Calculated properties

Crystal & Symmetry & Case & Method & Remark & Top optical phonon [cm⁻¹] \\
\hline
AgLiIn2Se4 & I-4 & - & GGA-PBEsol & without LO-TO splitting & 334 \\
Fr2AsOCl4F & I4mm & uniaxial [001] strain of -0.8% & HSEsol & without LO-TO splitting & 871 \\